DFT results

Q: What does HSE06 on r2SCAN geometries give for a Zn atom (bonded to 4 O; to 5 O without the defect; 3.66 Å from the defect) at an O vacancy (charge +2; the missing O was bonded to 2 In and 2 Zn; nearest metals In at 2.2 Å, Zn at 2.2 Å, In at 2.4 Å, Zn at 2.5 Å and Zn at 3.2 Å) in amorphous In-Zn oxide (In:Zn = 1:5) (remark: such values missed their lab check; a learned potential made the glass; the structure isn't a minimum in HSE06)?
A: The QCC C_Q for Zn-67 is 22.0 MHz.

Q: What does r²SCAN give for a Zn atom (bonded to 4 O; 3.81 Å from the defect) at an O vacancy holding one H (charge +1; as H on metal; the missing O was bonded to 3 Zn; nearest metals Zn at 1.7 Å, Zn at 1.8 Å, Zn at 2.7 Å, Zn at 2.9 Å and Zn at 3.2 Å) in amorphous In-Zn oxide (In:Zn = 1:2) (remark: such values missed their lab check; a learned potential made the glass; the sign means little, as η is near 1)?
A: The QCC C_Q for Zn-67 is 15.0 MHz and the η$_Q$ is 0.99.

Q: What does r²SCAN give for a Zn atom (bonded to 4 O; 3.96 Å from the defect) at an O vacancy with one H 3.4 Å away (charge -1; as H on metal; the missing O was bonded to 4 Zn; the metals nearest to the vacant site are In at 1.8 Å, Zn at 1.9 Å, Zn at 1.9 Å, Zn at 2.7 Å and Zn at 3.1 Å) in amorphous In-Zn mixed oxide with a molar In-to-Zn ratio of 1:3 (remark: such values missed their lab check; a learned potential made the glass; it may ionize in a larger cell; metals trap two of the electrons, and in HSE06 such forms are almost never as stable as charge +1)?
A: The QCC C_Q for Zn-67 is 23.4 MHz and the η$_Q$ is 0.83.

Q: What does HSE06 on r2SCAN geometries give for a Zn atom (bonded to 4 O at 1.92 to 2.08 Å) in amorphous Ga-Zn mixed oxide with a molar Ga-to-Zn ratio of 1:1 (defect-free, melt-quenched sample 4) (remark: such values missed their lab check; a learned potential made the glass)?
A: The QCC C_Q for Zn-67 is 23.4 MHz.

Task: estimate the HSE06 on r2SCAN geometries result for a Zn atom (bonded to 4 O at 1.87 to 2.19 Å) in amorphous In-Zn mixed oxide with a molar In-to-Zn ratio of 2:1 (defect-free, melt-quenched sample 3) (remark: such values missed their lab check; a learned potential made the glass).
Answer: QCC C_Q for Zn-67 35.5 MHz

Task: estimate the HSE06 on r2SCAN geometries result for a Zn atom (bonded to 4 O at 1.92 to 2.05 Å) in amorphous Ga-Zn mixed oxide with a molar Ga-to-Zn ratio of 2:1 (defect-free, melt-quenched sample 8) (remark: such values missed their lab check; a learned potential made the glass).
Answer: QCC C_Q for Zn-67 24.6 MHz

Q: What does HSE06 on r2SCAN geometries give for a Zn atom (neighbours O at 1.99, 2.02 and 2.06 Å; H at 1.61 Å; nearest metal Zn at 2.69 Å; 1.61 Å from the defect) at an O vacancy holding one H (charge -1; as H on metal; the missing O was bonded to 2 In and 2 Zn; nearest metals In at 1.4 Å, In at 2.3 Å, Zn at 2.4 Å, Zn at 3.1 Å and Zn at 3.1 Å) in amorphous oxide with a metal composition of In:Ga:Zn = 2:1:3 (remark: such values missed their lab check; a learned potential made the glass; it may ionize in a larger cell; metals trap two of the electrons, and in HSE06 such forms are almost never as stable as charge +1)?
A: The QCC C_Q for Zn-67 is -21.0 MHz and the η$_Q$ is 0.72.

Q: What does r²SCAN give for a Zn atom (bonded to 4 O at 1.94 to 2.13 Å) (the higher in coupling of 2 such) in amorphous Ga-Zn mixed oxide with a molar Ga-to-Zn ratio of 1:5 (defect-free, melt-quenched sample 3) (remark: such values missed their lab check; a learned potential made the glass)?
A: The QCC C_Q for Zn-67 is 39.0 MHz and the η$_Q$ is 0.46.